DFT results

PBEsol run on MnSe2O6 in P21/c, #14 finished: maximum local spin moment = 2.673 Bohr magnetons
PBE run on MnO, (001) film, about 11 Å thick, with Cu for the outermost Mn (remark: doubtful) finished: maximum local spin moment = 4.177 Bohr magnetons
PBE+D3(BJ) run on AlVTe4 in P2/m, #10, free-standing 2D crystal, 2 layers thick (remark: doubtful) finished: maximum local spin moment = 1.324 Bohr magnetons
LDA run on ordered Ba0.5Sr0.5SO3 in Pm, #6, Bi_S (site 2 of 2), Bi doping level: 12.5% finished: maximum local spin moment = 0.173 Bohr magnetons
r2SCAN run on VNiSi in F-43m, (110) surface, 3.9 Å film finished: maximum local spin moment = 1.266 Bohr magnetons
PBE run on Na3CoO3 in I-43m finished: maximum local spin moment = 2.669 Bohr magnetons
PBE+U run on Mn2V2O7 in C2/m, #12, (110) surface, 5.0 Å thick finished: maximum local spin moment = 4.579 Bohr magnetons
rVV10 run on ordered W0.5Mo0.5S1.5Se0.5 in P3m1, #156, Sb_Mo, 1 out of 4 finished: maximum local spin moment = 0.207 Bohr magnetons
r2SCAN run on GeCr2SiTe6 in R3, sheet, 2 layers finished: maximum local spin moment = 3.001 Bohr magnetons
LDA run on CoCuAl2 in P4/mmm, (110) surface, 6.1 Å film (remark: doubtful) finished: maximum local spin moment = 0.001 Bohr magnetons
PBE run on ordered Zn0.5Cd0.5Se in R3m, #160, neutral V_Cd, 28-atom host supercell finished: maximum local spin moment = 0.000 Bohr magnetons
PBE run on NiO in Fm-3m, #225, In_Ni, 1 out of 16 (remark: not the ground state) finished: maximum local spin moment = 1.549 Bohr magnetons
SCAN run on ordered Hf0.75Zr0.25O2 in Pmm2, #25, substitutional vanadium impurity at the hafnium site (site 1 of 2), 1 out of 6 finished: maximum local spin moment = 0.960 Bohr magnetons
PBE run on CuAl2O4 in Fd-3m finished: maximum local spin moment = 0.626 Bohr magnetons
HSE06 run on ordered W0.5Mo0.5Se2 in P-1, #2, Sb_Mo, 1 out of 4 finished: maximum local spin moment = 0.473 Bohr magnetons
PBE run on WTe2, Sb_W in a sheet, 1 out of 12 finished: maximum local spin moment = 0.143 Bohr magnetons